{"formula": "SnZrS4", "sg": "P2/m", "xc": "PBE+D3(BJ)", "lowest zone-center optical phonon frequency (negative if imaginary) [cm-1]": 40.50}
{"formula": "rutile-type ZrO2", "sg": "P42/mnm", "case": "+3.6% biaxial strain in the (001) plane", "xc": "DFT-PBEsol", "lowest zone-center optical phonon frequency (negative if imaginary) [cm-1]": 120.7}
{"formula": "Nb2CSn MAX phase", "sg": "P63/mmc", "xc": "DFT-r2SCAN", "lowest zone-center optical phonon frequency (negative if imaginary) [cm-1]": 75.96}
{"formula": "In5GaN6", "sg": "R3", "xc": "SevenNet-l3i5 (machine-learned potential)", "lowest zone-center optical phonon frequency (negative if imaginary) [cm-1]": 89.25}
{"formula": "Ga3Ir4Si", "sg": "Im-3m", "xc": "PET-MAD-S 1.6 (machine-learned potential)", "lowest zone-center optical phonon frequency (negative if imaginary) [cm-1]": -39.59}
{"formula": "Ba3Si2", "sg": "P43212", "xc": "PBE+D3(BJ)", "lowest zone-center optical phonon frequency (negative if imaginary) [cm-1]": 34.48}
{"formula": "Co7Mo3Nb2Ta", "sg": "R3m", "xc": "SevenNet-l3i5 (machine-learned potential)", "lowest zone-center optical phonon frequency (negative if imaginary) [cm-1]": 66.86}
{"formula": "ordered Sc0.25In0.75N", "sg": "Pm-3m", "xc": "DFT (LDA)", "lowest zone-center optical phonon frequency (negative if imaginary) [cm-1]": 118.1}
{"formula": "Ag2CdPb", "sg": "Pmm2", "xc": "DFT-PBE", "lowest zone-center optical phonon frequency (negative if imaginary) [cm-1]": 47.17}
{"formula": "Cu3Pt2", "sg": "P63/mmc", "xc": "DFT-PBE", "lowest zone-center optical phonon frequency (negative if imaginary) [cm-1]": 42.81}
{"formula": "Ge3Si3N8", "sg": "P-6", "xc": "DFT-PBEsol", "lowest zone-center optical phonon frequency (negative if imaginary) [cm-1]": 135.9, "average electronic part of the relative permittivity": 4.725, "long-wavelength refractive index n∞ averaged over polarisation directions": 2.174, "double refraction (ne − no)": 0.016}
{"formula": "Cu2TiCo", "sg": "Pmmm", "xc": "MACE-MPA-0 (machine-learned potential)", "lowest zone-center optical phonon frequency (negative if imaginary) [cm-1]": 87.20}
{"formula": "RhNiAl2", "sg": "P4/mmm", "xc": "DFT-PBE", "lowest zone-center optical phonon frequency (negative if imaginary) [cm-1]": 145.0}
{"formula": "FeGeSi", "sg": "Cmmm", "xc": "PET-OMat-S (machine-learned potential)", "lowest zone-center optical phonon frequency (negative if imaginary) [cm-1]": 99.80}
{"formula": "hcp Ag", "sg": "P63/mmc", "xc": "SevenNet-0 (machine-learned potential)", "lowest zone-center optical phonon frequency (negative if imaginary) [cm-1]": 59.08}
{"formula": "cubic Sn3Y", "case": "-3.6% uniaxial strain along [111]", "xc": "DFT-r2SCAN", "lowest zone-center optical phonon frequency (negative if imaginary) [cm-1]": 63.95}